First-principles data

LAK on r2SCAN geometries gives a Zn atom (bonded to 4 O; 3.84 Å from the defect) at an O vacancy holding two H (charge 0; as two H on metals; the missing O was bonded to 2 In and 2 Ga; nearest metals Ga at 1.8 Å, In at 2.1 Å, Ga at 2.4 Å, In at 2.5 Å and In at 3.6 Å) in amorphous InGaZnO4 (cooled at 270 K/ps) (remark: such values missed their lab check; a learned potential made the glass) a ⁶⁷Zn quadrupolar coupling constant C_Q of -19.6 MHz.